DFT results

scalar-relativistic r2SCAN run on isolated neutral B–Sc atom pair, lowest electronic state found, relative to the separate atoms (remark: not checked against measurements) finished: interaction energy (0.8 Å apart) = 59.75 eV, interaction energy (0.9 Å apart) = 34.21 eV, interaction energy (1 Å apart) = 19.70 eV, interaction energy (1.1 Å apart) = 11.53 eV, interaction energy (1.2 Å apart) = 6.811 eV, interaction energy (1.3 Å apart) = 3.860 eV
HSE06 on r2SCAN geometries run on amorphous InGaZnO4 (cooled at 270 K/ps), Ga atom (bonded to 4 O; 2.76 Å from the defect) at interstitial H (charge -1; as H on metal; nearest metals Zn at 1.6 Å, Zn at 2.0 Å, In at 2.7 Å, Ga at 2.8 Å and Zn at 3.1 Å) (remark: such values missed their lab check; a learned potential made the glass; usually not the lowest form at this charge; includes a lasting rearrangement of the glass) finished: quadrupole coupling C_Q of ⁷¹Ga = -17.1 MHz